Simulation summary

an extra Ir atom in amorphous Cu50Ta50, relaxed from the largest voids, mean over sites
functional: r2SCAN
remark: not checked against measurements; a learned potential made the glass; other atoms move most in some hops
transition-state solution energy for the easiest hop, relative to bulk iridium: 0.99 eV

an extra Ru atom in amorphous Ru50Ti50, relaxed from the largest voids, mean over sites
functional: r2SCAN
remark: not checked against measurements; a learned potential made the glass; some hops don't start from their lowest state; the glass settled further at some sites; some hops end in hardly any well
transition-state solution energy for the easiest hop, relative to bulk ruthenium: 0.67 eV

amorphous Ni60Nb40 with one added Cu atom, inserted into the largest voids, then relaxed, average over sites
functional: PBEsol on r2SCAN geometries
remark: not checked against measurements; a learned potential made the glass; other atoms move most in some hops
transition-state solution energy for the easiest hop, relative to bulk copper: 1.83 eV

an extra W atom in amorphous Ru70Ta30, relaxed from the largest voids, mean over sites
functional: RPBE on r2SCAN geometries
remark: not checked against measurements; a learned potential made the glass; some hops end in hardly any well
transition-state solution energy for the easiest hop, relative to bulk tungsten: 2.14 eV